Calculated properties

According to rev-vdW-DF2, two GaSe-type In₂SSe layers, Se-In-In-S (from the bottom) on S-In-In-Se (from the bottom), AbbA BccB stacked (site order: bottom to top, uppercase = anion) (remark: not checked against measurements; sensitive to the choice of valence shells) has an interlayer separation measured between the facing planes of atoms of 3.041 angstrom.